Computed values

compound; system; functional; remark; result
amorphous LaAlO3; reaction La-O + H2 → La-H + H-O of one molecule with one La-O bond, at one 2.68 Å bond picked as typical, with the attacked La bonded to 6 O, and the leaving O to 1 Al and 3 La at angles of 92°, 100° and 141° to the bond, in the product; r2SCAN+rVV10; "a learned potential made the glass; other bonds change too; the attacked bond doesn't fully break"; "Bader effective charge of the La being attacked 2.13 e; net atomic charge of the leaving O from Bader analysis -1.46 e; atoms-in-molecules (AIM) net charge of the molecule's attacking hydrogen -0.60 e; net Bader charge on the transferring H 0.61 e"
non-crystalline La₂O₃; reaction La-O + NH3 → La-NH2 + H-O of one molecule with one La-O bond, transition state at a representative La–O bond (2.36 Å), attacked La environment 6 O, leaving O environment 4 La at 100°, 120° and 133° to the bond; r2SCAN+rVV10; "a learned potential made the glass; other bonds change too; the attacked bond doesn't fully break; a higher saddle may lie on the way"; "Bader effective charge of the La being attacked 2.06 e; net atomic charge of the leaving O from Bader analysis -1.38 e; QTAIM charge of the molecule's N atom -1.45 e; net Bader charge on the transferring H 0.53 e"